Simulation summary

GaCl2I in C2/m, monoclinic, at 1.5 GPa by HSE06+D3 → theoretical minimum direct band gap 4.156 eV
D019 WCo3 in P63/mmc, hexagonal, -2% uniaxial strain along [0001] by DFT-LDA → magnetization M 0.0 μB per atom
MgZrNi2 in P4/mmm, tetragonal by r2SCAN meta-GGA → a-axis length 3.156 angstrom, lattice constant c 6.224 angstrom, crystallographic density Dx 6.237 g cm⁻³, average distance from each atom to its closest neighbor 2.699 angstrom
Ca4SeTe3 in Cmmm, orthorhombic, +3% uniaxial strain along [010] by HSE12s → theoretical E_gap 2.4 eV
Y6Cd2AlIn3 in I4mm, tetragonal by HSE06 hybrid DFT → density of states N(E) averaged over approximately EF ± 0.4 eV 0.473 states/eV per atom
hcp Ba in P63/mmc, started as hcp by PET-OMAD-S (machine-learned potential) → Debye temperature ΘD from the average sound velocity 89.79 K; vs lab value: Ba (Im-3m): Debye temperature 110 K (approximate value)
cubic antiperovskite Sr3SnO, -0.8% uniaxial strain along [001] by MACE-MPA-0+D3(BJ) (machine-learned potential) (remark: without LO-TO splitting) → ω_max(Γ) 247 1/cm
HfZrSnS6 in Cm, monoclinic by mBEEF → electron band mass 0.64 m_e
YScAg4 in Cmmm, orthorhombic by PET-OMat-S (machine-learned potential) → lowest Γ-point phonon frequency excluding acoustic modes (imaginary reported as negative) 26.63 1/cm
Cs2AgI in R3m, rhombohedral by WC → theoretical E_gap 1.7 eV
Hg2MgSSe2 in P3m1, trigonal by HSE06 hybrid DFT → theoretical E_gap 0.5 eV
ZnP2 in Pna21, orthorhombic, on the lattice of HgP2 by DD-RSH-CAM → theoretical E_gap 2.2 eV; vs lab value: unstrained ZnP2 (β): band gap 1.6 eV (single crystal, direct, forbidden transition, E perpendicular to c, optical absorption)